DFT results

[rev-vdW-DF2] Sn2Ge2SeSTe2 (Pm) (remark: doubtful): electron effective mass = 0.25 m_e
[HSE06] Na5AsO4Te (P4/nmm): electron effective mass = 0.35 m_e
[rSCAN] C2N2H5Cl (Cmc21), sheet, 3 layers: electron effective mass = 3.36 m_e
[r2SCAN] Li2Mg3CdSc2Te8 (C2): electron effective mass = 0.65 m_e